First-principles data

| Compound | Space group | Case | Theory | Remark | Result |
|---|---|---|---|---|---|
| Al6InCu7O14 | R-3 | - | r²SCAN | - | net magnetic moment μ 0.00 μ_B/atom |
| AlMo2Si | Cmcm | - | r²SCAN | - | net magnetic moment μ 0.00 μ_B/atom |
| In10CdGeTe12Se6 | P1 | Ag interstitial | r2SCAN+rVV10 | may include the filling of a band | E_bind (single Ag interstitial) 0.01 eV |
| Al17Mn7O32 | P-43m | - | r²SCAN | - | bulk modulus 194 GPa |